At the transition-state theory on r²SCAN+rVV10 level, bis(acetylacetonato)dioxomolybdenum adsorbed on a full inhibitor layer of butanethiol (bound by BuSH → C4H9S* + ½ H2; 5.6 per nm²) on pristine (100) surface of TiN (surface cell area 1.78 nm²) (remark: not checked against measurements; its electronic state is in doubt; the reference layer relaxed to a lower form; with estimated vibrations) shows a common logarithm of k_des in s⁻¹ for the molecularly adsorbed species leaving intact at 150 °C of 12.5.
According to r²SCAN+rVV10, the reaction [C6H6O3P]* + Ru(tmm)(CO)3 → [C6H6O3P]Ru(tmm)(CO)2* + CO (Ru(tmm)(CO)3 = tricarbonyl(trimethylenemethane)ruthenium) at a full inhibitor layer of phenylphosphonic acid (bound by PhPO3H2 + OH* → PC6H6O3* + H2O; 3.4 per nm²), less one molecule per cell, on amorphous SiO2 film surface with an areal OH density of 4.1/nm² (surface cell area 1.45 nm²) (remark: not checked against measurements; an unconfirmed saddle; one patch of a glass that a learned potential made; the slab has a lower form) has a ΔE‡ relative to the separated reactants of 0.91 eV and a reaction barrier from the adsorbed state of 1.72 eV.
According to rev-vdW-DF2//r²SCAN+rVV10, the reaction O-H* + Ge2H6 → O-GeH3* + GeH4 on amorphous HfO2 film surface with an areal OH density of 6.7/nm² (surface cell area 1.19 nm²) (remark: r2SCAN+rVV10 missed its lab check on barriers; a higher saddle may lie on the way; an approximate top, which may be no true saddle; one patch of a glass that a learned potential made) has a reaction barrier from the adsorbed state of 0.99 eV and a ΔE‡ relative to the separated reactants of 0.49 eV.
According to transition-state theory on optB88-vdW//r²SCAN+rVV10, the reaction [C6H12BO2]* + HfCl4 → Cl* + [C6H12BO2]HfCl3* at a full inhibitor layer of pinacolborane (bound by HBpin → BC6H12O2* + ½ H2; 2.7 per nm²) on bare W(110) (1.48 nm² cell, gas at 10 Pa) (remark: not checked against measurements; from a constrained structure, not a true saddle; the top may be a constrained point on the way into the layer; with estimated vibrations) has a log10 of the rate constant from the adsorbed state in s⁻¹ at 250 °C of -11.4.
According to transition-state theory on r²SCAN+rVV10, the reaction Ru(EtCp)(dmpd) → Ru(dmpd)* + EtCp* (Ru(EtCp)(dmpd) = (2,4-dimethylpentadienyl)(ethylcyclopentadienyl)ruthenium) at a full inhibitor layer of 3-hexyne (bound by hexyne → C6H9* + ½ H2; 2.7 per nm²) on bare copper(111) (cell footprint 1.48 nm², gas pressure set to 10 Pa) (remark: not checked against measurements; a surface atom is drawn up, over an unknown barrier; from a constrained structure, not a true saddle; the final products' energy is unknown; with estimated vibrations) has a log₁₀ of the net reaction rate per surface site (s⁻¹) at 150 °C, side reactions ignored of -36.7, a log₁₀ of the net reaction rate per surface site (s⁻¹) at 250 °C, side reactions ignored of -29.9 and a log₁₀ of the net reaction rate per surface site (s⁻¹) at 350 °C, side reactions ignored of -25.3.
According to r²SCAN+rVV10, the reaction [C4H9S]* + AlH3(NMe3) → H* + [C4H9S]AlH2(NMe3) (AlH3(NMe3) = trihydrido(trimethylamine)aluminium) at a full inhibitor layer of butanethiol (bound by BuSH → C4H9S* + ½ H2; 5.7 per nm²) on bare ruthenium(0001) (surface cell area 1.57 nm²) (remark: not checked against measurements; other bonds change too) has a reaction energy from the separated reactants to the adsorbed products of 0.73 eV and a reaction energy to the fully separated products, referenced to the separated reactants of 0.90 eV.
According to transition-state theory on HSE06-D3(BJ)//r²SCAN+rVV10, the reaction [C7H5O2]* + MoO2Cl2 → Cl* + [C7H5O2]MoO2Cl at a full inhibitor layer of benzoic acid (bound by PhCOOH + NH2* → C7H5O2* + NH3; 4.3 per nm²), less one molecule per cell, on a-Si3N4 with an areal density of 4.3 per nm² for NH2 and 4.3 per nm² for NH (cell footprint 1.16 nm², gas pressure set to 10 Pa) (remark: not checked against measurements; an unconfirmed saddle; its edge-sharing tetrahedra may be unusually reactive; one patch of a glass that a learned potential made; the slab has a lower form; with estimated vibrations) has a log₁₀ of the net reaction rate per surface site (s⁻¹) at 250 °C, side reactions ignored of -12.6, a log₁₀ of the net reaction rate per surface site (s⁻¹) at 400 °C, side reactions ignored of -9.9 and a log₁₀ of the net reaction rate per surface site (s⁻¹) at 550 °C, side reactions ignored of -8.2.
At the optB88-vdW//r²SCAN+rVV10 level, MoCl5 adsorbed on amorphous Al2O3 with 7.2 F per nm² (1.11 nm² cell) (remark: not checked against measurements; includes a rearrangement of the surface; one patch of a glass that a learned potential made; the adsorbed molecule has a nearly broken bond; the slab has a lower form) shows a molecular adsorption energy (negative if bound) of -1.62 eV.
At the optB88-vdW//r²SCAN+rVV10 level, MoO2Cl2 adsorbed on a full inhibitor layer of (dimethylamino)dimethyl(octyl)silane (bound by SiMe2(nOct)(NMe2) → SiC12H28N* + ½ H2; 2.6 per nm²), less one molecule per cell, on bare molybdenum(110) (surface cell area 1.54 nm²) (remark: not checked against measurements; it binds more strongly between the inhibitors; the adsorbed precursor is ionized, so this holds only at about one per cell) shows a molecular adsorption energy (negative if bound) of -1.36 eV.
At the HSE06-D3(BJ)//r²SCAN+rVV10 level, the reaction O-H* + MoCl5 → O-MoCl4* + HCl on (OH + H)/Si(100)-(2×1) (1 OH and 1 H per dimer, all OH on the same side of the row) (surface cell area 1.18 nm²) (remark: r2SCAN+rVV10 missed its lab check on barriers; other bonds change too) shows a ΔE‡ relative to the separated reactants of -1.05 eV.